First-principles data

DFT (PBEsol) gives La2MnPd3P4 [P-4m2] (remark: not the ground state) a bulk modulus of 124 GPa.